HSE06@PBE run on Li6NBr3 (space group Fm-3m, No. 225), at 12 GPa finished: theoretical smallest direct gap = 3.670 eV
rVV10 run on WMoTe4 (space group Pmma, No. 51), uniaxially strained by -1% along [001] finished: lattice constant a = 14.27 Å, lattice constant b = 3.607 Å, lattice constant c = 6.172 Å, density = 8.262 g/cm³, mean distance to the nearest neighbour = 2.759 Å, shortest distance from Mo to its first shell of neighbours = 2.760 Å
DFT-PBE run on LaTaO4 (space group P-4m2) (remark: doubtful) finished: hole mass (harmonic mean over directions) = 6.261 m_e
r2SCAN+rVV10 run on Pt3NiSi4 (space group Pmc21, No. 26), +0.75% (001) biaxial strain finished: density of states within about 0.4 eV of the Fermi level = 0.267 states/eV per atom